Simulation summary

Crystal & Space group & Method & B_0 [GPa] & measured \\
\hline
wurtzite GaN & P63mc & PET-MAD-S 1.6 (machine-learned potential) & 189 & bulk modulus 188 GPa (hexagonal) \\
ZrCoCu2 & Fmmm & GGA-PBEsol & 169 & - \\